First-principles data

We ran r2SCAN meta-GGA on AsNiPu (#194) and found that its absorption cross section per unit volume of a small sphere in water from 400 to 700 nm is 15 μm²/μm³ and its absorption cross section per unit volume of a small sphere in water from 700 to 1350 nm is 4.4 μm²/μm³.